First-principles data

Within HSE06 on r2SCAN geometries, a Zn atom (neighbours O at 1.98, 1.99 and 1.99 Å; H at 1.63 Å; nearest metal Zn at 2.86 Å; 1.63 Å from the defect) at interstitial H (charge -1; as H on metal; nearest metals Zn at 1.6 Å, Zn at 1.7 Å, Zn at 2.9 Å, In at 2.9 Å and Ga at 3.0 Å) in amorphous InGaZnO_x (In/Ga/Zn molar ratio 5/1/3) (remark: such values missed their lab check; a learned potential made the glass; usually not the lowest form at this charge) is found to have a zinc-67 quadrupolar coupling C_Q of -8.6 MHz and an asymmetry ηQ of the quadrupole coupling tensor of 0.26. Within HSE06 on r2SCAN geometries, heavily doped InGaZnO4 (R3m) in which 3.1×10²¹ titanium atoms per cm³ replace 25% of the indium atoms (crystal with Ga and Zn in separate layers, periodic array of neutral dopants, at the undoped r2SCAN lattice, no spin-orbit coupling) (remark: not checked against measurements) is found to have a mean energy of the majority-spin Ti d level in the conduction band (above the valence band edge) of 5.79 eV, a bottom of the majority-spin Ti d level in the conduction band (above the valence band edge) of 5.59 eV, a top of the majority-spin Ti d level in the conduction band (above the valence band edge) of 5.93 eV, a filling of the majority-spin Ti d level in the conduction band of 0.0 % and a share on Ti of the majority-spin Ti d level in the conduction band of 78 %. Within r2SCAN+rVV10, polar o-Hf0.5Zr0.5O2 with 6.25% of the cations replaced by Y and 1.56% of the O sites left vacant as compensation ((001) film at -3% biaxial strain, one quasi-random Hf15Zr15Y2O63 cell, uniform polarization reversal with oxygen crossing the cation planes, through Pbcm) is found to have a saddle-point volume per cation site of 32.44 Å3 and a theoretical E_gap (at the transition state) of 3.66 eV. Within optB88-vdW//rev-vdW-DF2, N(CH3)2 adsorbed on Al/Ni-terminated NiAl(110) precovered with 7.5 Cl per nm² (0.94 nm² cell) (remark: the same calculation in rev-vdW-DF2 missed its lab check on clean surfaces) is found to have a formation energy referenced to gas-phase CH4, NH3 and H2 of 1.53 eV and an E_ads − E_ads(clean surface), positive if weaker of 0.19 eV. an additional C atom in a-TiSi (in one cell, at the highest saddle of the easiest endless path, with nearby atoms Si 1.80, Ti 1.99, Ti 2.12, Ti 2.15 Å away, without zero-point energy) was studied in r2SCAN (remark: not checked against measurements; for H in metallic glasses such barriers are mostly above the measured ones; a learned potential made the glass), where its activation energy of permeation (per atom, from diamond) equals 1.50 eV and its activation energy of the diffusion coefficient equals 2.26 eV. Within r2SCAN, titanium diffusion by exchange with a vacancy in TaSi2 (P6222) (on Ta's site, paired with a vacancy of Ta) (remark: this method missed its lab check; an upper bound) is found to have an Ea for diffusion at constant cv of 5.68 eV. Within optB88-vdW//rev-vdW-DF2, MoO2(NH2)Cl* → MoO2(HCl)(NH)* on the Mo/N-terminated β-Mo2N(001) surface (remark: this method puts whole depositions too far uphill) is found to have a reaction energy with each species adsorbed separately of 2.70 eV. An antimony substitutional complexed with carbon in an interstitial position in diamond cubic Si (Fd-3m) (charge 0, spin 1/2, about Cs symmetry, nucleus: Si with 4 Si at 2.34 to 2.36 Å, 5.69 Å from the atom with the most spin, mean of 2 alike) was studied in DD-PBE0 on HSE06 geometries (remark: the isotropic part lacks core polarization), where its ²⁹Si a_iso equals -12.6 MHz and its A_dip(²⁹Si) (A∥ = A_iso + 2A_dip) equals -0.96 MHz. Within rev-vdW-DF2, the sublimation 1/2 Zr2(C8H14NO2)2(OiPr)6(s) → ZrC17H35NO5(g) (C8H14NO2 has SMILES COCCN=C(C)C=C(C)[O-]) (molecular crystal, space group P-1, 1 formula unit per primitive cell) (remark: this method missed its lab check on differences between like compounds; this functional's sublimation energies depend on the pseudopotentials) is found to have an electronic sublimation energy (no vibrational corrections) of 172.0 kJ mol⁻¹ and a molar enthalpy of sublimation at T = 298 K, taken as the electronic sublimation energy minus 2RT of 167.1 kJ mol⁻¹. Within PBE0-D3(BJ)//ωB97X-D3(BJ), the gas-phase reaction Hf(N(CH3)2)3Cp + SiH3OH → Hf(N(CH3)2)2(OSiH3)Cp + HN(CH3)2 (second reactant: a molecular model of a lone silanol, in its smallest model; surface modeled: silica) (remark: not checked against measurements) is found to have a H(products) − H(reactants) at 298 K of -93.1 kJ mol⁻¹. Within r2SCAN+rVV10, the etch step *MoOF3 + *F → MoOF4(g) (the Mo is an adatom, and takes F from the terrace) on Mo(110) whose terrace holds 3.6 F atoms per nm² (1.12 nm² cell) (remark: not checked against measurements) is found to have a reaction energy to the adsorbed product in its most stable configuration found of 0.55 eV. Within LAK on r2SCAN geometries, an O atom (bonded to 2 In and 2 Ga; 2.90 Å from the defect) at interstitial H (charge +1; as a hydroxyl; nearest metals Zn at 2.2 Å, Zn at 2.6 Å, In at 2.6 Å, In at 2.7 Å and In at 2.8 Å) in amorphous InGaZnO_x (In/Ga/Zn molar ratio 4/2/3) (remark: such values missed their lab check; a learned potential made the glass) is found to have a ¹⁷O quadrupole coupling C_Q (eQV_zz/h) of 3.63 MHz.